Calculated properties

| crystal | symmetry | functional | bulk modulus [GPa] |
|---|---|---|---|
| Mg2CrSO8 | Amm2, #38 | CHGNet 0.3.0 (machine-learned potential) | 49 |
| CdZn2Se3 | P3m1, #156 | Stillinger-Weber (force field) | 62 |
| B3AlP2As2 | Cm | GGA-PBEsol | 119 |
| MgZnO2 | R-3m | PET-MAD-S 1.6 (machine-learned potential) | 170 |